Compound & Symmetry & System & Method & Remark & Result \\
\hline
tetragonal ScZr3 & P4/mmm & - & HSE12 & - & cell volume per atom 23.9 Å3/atom \\
AgSi & Immm & - & HSE06 & - & lowest q = 0 optical phonon frequency ν_opt (minus sign if imaginary) 28.65 cm⁻¹ \\
Ru4Al3Si & Pmmm & - & HISS+SOC & - & calculated bandgap energy 0.00 eV \\
tetragonal Sc3Si2 & P4/mbm & - & r2SCAN & - & electron-phonon resistivity at 300 K 60.5 uOhm cm \\
trigonal Se3TeWZr & P3m1 & - & HSE06 & doubtful: a label or description may not fit the structure that was computed & calculated bandgap energy 0.00 eV \\
monoclinic GeLiNaSe4Zn & Pc & - & HSE06 & - & calculated bandgap energy 2.76 eV \\
Pd2Al & I4/mmm & - & r2SCAN & - & DOS near EF (about ±0.2 eV) 0.305 states/eV per atom; orientationally averaged unscreened plasma frequency 6.990 eV; free-carrier plasma energy in the ab plane 6.836 eV; bare c-axis plasma frequency ωp,c 7.289 eV; ρ × λ (directional average) 9.874 10⁻¹⁶ Ω m²; ρλ figure of merit for basal-plane transport 9.917 10⁻¹⁶ Ω m² \\
trigonal AsS2Y3 & P-3m1 & - & LDA & - & calculated bandgap energy 0.00 eV \\
BaMg2CdGa & I4mm & - & PET-MAD-S 1.6 (machine-learned potential) & without LO-TO splitting & highest optical phonon frequency at Γ 209 cm⁻¹ \\
CdHgSeTe & R3m & +2% biaxial strain in the (0001) plane & PBEsol & - & cell volume per atom 32.1 Å3/atom \\
V2In & I4/mmm & - & HSE06 & - & calculated bandgap energy 0.00 eV \\
monoclinic Br2I4NaRb2Rh & C2/m & - & PBEsol & doubtful & hole effective mass (harmonic mean over directions) 2.175 m_e \\
tetragonal ordered Sn0.5Ge0.5O2 & I-4m2 & +2% biaxial strain in the (001) plane & r²SCAN0 & - & calculated minimum direct energy gap 4.821 eV \\
cubic Ag3NaS4Ti & P-43m & - & LAK & - & ΔEf -0.89 eV atom⁻¹ \\
tetragonal BiLa2O2 & I4/mmm & - & PBEsol & without LO-TO splitting & highest optical phonon frequency at Γ 435 cm⁻¹ \\
InAl2P2As & Imm2 & - & PBEsol & doubtful & relative permittivity εr (electronic contribution, averaged over directions) 9.710; orientationally averaged refractive index in the long-wavelength limit 3.116 \\